interstitial Cl in amorphous InGaZnO4 (cooled at 3 K/ps), at a site where it rests at charge -1 as a chloride ion, with Cl bonded to In at 2.64 Å, Ga at 2.65 Å, Fermi level at the conduction band minimum, against ½Cl2 by HSE06 (relaxed in HSE06) (remark: a learned potential made the glass; not checked against measurements; one site in one model) -> formation energy (charge -1) -0.94 eV